Task: estimate the HSE06 ΔSCF on r2SCAN geometries result for the Sn–F complex (Sn(Ge)–F(i)) in alpha-germanium (at the measured lattice, charge -1, atom: Sn with 1 F at 2.33 Å and 4 Ge at 2.58 to 2.62 Å, part of the defect) (remark: such values missed their lab check, which had only other elements; one k-point can split like atoms by about 0.3 eV).
Answer: Sn 3d core-level binding energy shift relative to substitutional Sn on the Ge site in charge state 0 -0.34 eV

Task: estimate the scalar-relativistic ωB97M-V result for a free pair of neutral copper atoms (lowest electronic state found, classical scattering by the repulsive part of the potential, by centre-of-mass energy) (remark: not checked against measurements).
Answer: momentum-transport cross section for collisions at 100 eV 3.48 Å², momentum-transport cross section for collisions at 300 eV 2.17 Å², momentum-transport cross section for collisions at 1000 eV 1.14 Å² and momentum-transport cross section for collisions at 3000 eV 0.589 Å²

Q: What does r2SCAN-D4//PBE0-D3(BJ) give for the gas-phase reaction Ga(iPr-amd) + H2O → Ga(OH) + HiPr-amd (iPr-amd: N,N'-diisopropylacetamidinato) (remark: not checked against measurements)?
A: The ΔH(298 K) of reaction is -6.7 kJ/mol.

Q: What does harmonic transition-state theory on RPBE//rev-vdW-DF2 give for the surface reaction CH3C(O)O(ads) + O(ads) → CH2C(O)O(ads) + OH(ads) on Mo(111)?
A: The log10(k_f/s⁻¹) at 200 °C, per site at unit coverages is 6.1, the log10(k_f/s⁻¹) at 300 °C, per site at unit coverages is 7.1, the log10(k_f/s⁻¹) at 400 °C, per site at unit coverages is 7.8 and the log10 of the reverse reaction rate per site in s⁻¹ at unit coverages and 300 °C is 9.9.

Task: estimate the r2SCAN result for the 13 O atoms (those within 4 Å of the defect) at an O vacancy (charge +2; the missing O was bonded to 1 In and 3 Zn; nearest metals Zn at 2.2 Å, In at 2.4 Å, Zn at 2.8 Å, Ga at 3.0 Å and Zn at 3.0 Å) in amorphous multicomponent oxide with In, Ga and Zn cations in a mole ratio of 1:3:6 (remark: not checked against measurements; a learned potential made the glass; without the cell's charged background, about 0.2 eV higher per unit of positive charge).
Answer: mean O 1s ΔBE (initial state, same atoms, defective minus defect-free) 0.14 eV

Task: estimate the transition-state theory on rev-vdW-DF2//r2SCAN+rVV10 result for the reaction MoF6 → MoF5* + F* at a full inhibitor layer of (dimethylamino)trimethylsilane (bound by SiMe3(NMe2) + H* → SiC3H9* + C2H7N; 2.8 per nm²), less one molecule per cell, on amorphous SiO2 with 4.1 OH per nm² (1.45 nm² cell, gas at 10 Pa) (remark: not checked against measurements; an unconfirmed saddle; one patch of a glass that a learned potential made; the slab has a lower form; with estimated vibrations).
Answer: log10 of the first-order rate constant for reaction of the adsorbed species, in s⁻¹, at 400 °C 6.1

Q: What does r2SCAN give for an O atom (bonded to 3 Ga; 2.62 Å from the defect) at an O vacancy holding one H (charge +1; as H on metal; the missing O was bonded to 3 Ga; nearest metals Ga at 1.7 Å, Ga at 2.0 Å, Ga at 2.7 Å, Zn at 3.2 Å and Zn at 3.2 Å) in amorphous Ga-Zn mixed oxide with a molar Ga-to-Zn ratio of 1:1 (remark: not checked against measurements; a learned potential made the glass; without the cell's charged background, about 0.2 eV higher per unit of positive charge; with the core hole its sign may differ)?
A: The initial-state contribution to the O 1s binding energy shift from the average over O atoms in the defect-free film is 0.72 eV and the O 1s BE shift (initial state only, same atom, defective minus pristine) is 0.06 eV.

Task: estimate the r2SCAN + Boltzmann transport with a constant mean free path result for Al5 Ba3 (P6_3/mmc, hexagonal) (r2SCAN structure) (remark: not checked against measurements).
Answer: orbital magnetoresistance with the field perpendicular to the current (three-axis average, field × mean free path = 100 T nm) 3.1 %, orbital magnetoresistance with the field perpendicular to the current (three-axis average, field × mean free path = 1000 T nm) 49 %, ordinary (orbital) longitudinal magnetoresistance averaged over three axes at a field–mean-free-path product of 100 T nm 1.6 % and ordinary (orbital) longitudinal magnetoresistance averaged over three axes at a field–mean-free-path product of 1000 T nm 20 %